- arsenic substituting for a threefold-coordinated silicon atom bonded to three nitrogen atoms close to the interface of SiO2 on Si3N4, 2.0 Å into the a-Si3N4 from interface 1: HSE06 (remark: one site in one model; the defect moves or rebonds away from this site) net spin moment, q = -2 0.00 Bohr magnetons, As–N bond length, the shortest bond of the As atom, in charge state -2 1.857 Å, IAO-based partial atomic charge on As at total charge -2 0.67 e